Task: estimate the r²SCAN result for tetragonal Zr5NbRh4 (P4/mmm, No. 123).
Answer: energy of formation -0.6 eV per atom

Q: What does r2SCAN+rVV10 give for triclinic InSnS2 (P-1, No. 2)?
A: The energy of formation is -0.5 eV per atom.

Q: What does r²SCAN give for NiZnGa4 (I4/mcm)?
A: The energy of formation is -0.2 eV per atom.

Task: estimate the r²SCAN result for hexagonal HfAuZn (P-6m2, No. 187).
Answer: energy of formation -0.4 eV per atom

Task: estimate the r2SCAN+U result for monoclinic Cs2Mg3MoF12 (C2/m, No. 12).
Answer: energy of formation -3.4 eV per atom

Task: estimate the r2SCAN+rVV10 result for monoclinic Cs2Li2CeSe4 (C2/m, No. 12).
Answer: energy of formation -1.7 eV per atom

Task: estimate the r2SCAN+rVV10 result for C9H8N4 (P42/n).
Answer: energy of formation 0.3 eV per atom

Task: estimate the r²SCAN result for triclinic ordered Mn2Ga0.5Al0.5 (P-1, No. 2).
Answer: energy of formation -0.2 eV per atom